Calculated properties

a free-standing (001) film of 6 cation layers cut from polar orthorhombic (Pca21) HfO2, polar axis c, 1×2 cell, with 2 × (OH⁻ added on the positive face and H⁺ added on the negative face), doped with 1 Be for Hf and 1 O vacancy per 52 Å² cell, dopants in the outermost cation layer at the polarization's positive face
functional: r²SCAN on r²SCAN+rVV10 geometries
remark: the same calculation in r2SCAN+rVV10 missed its lab check; includes a lasting rearrangement of the host; includes a rearrangement of a face with the dopants in the middle
Be segregation energy relative to the film center, negative when favorable: -0.431 eV per Be